Simulation summary

| compound | symmetry | case | method | Mössbauer quadrupole splitting of iridium [mm/s] | electric field gradient Vzz at Ir [×10²¹ V/m²] | EFG asymmetry (Ir) |
|---|---|---|---|---|---|---|
| Ir2 Pd1 Ti1 | P4/mmm | recoil-free γ-ray resonance absorption by iridium-193 | DFT (r2SCAN) | 1.35 | 8.50 | 0.44 |